Computed values

hybrid DFT (HSE06) predicts that interstitial H (charge 0; as H on metal; nearest metals Zn at 1.7 Å, Ga at 2.4 Å, Zn at 2.5 Å, Ga at 2.8 Å and In at 3.0 Å) in melt-quenched amorphous InGaZnO4 (quench rate 270 K/ps) (remark: not checked against measurements; a learned potential made the glass; the structure isn't a minimum in HSE06) has an energy relative to the mean of the two neighbouring charge states (positive if this form is never stable, counting only the hydride at -1) of 2.03 eV.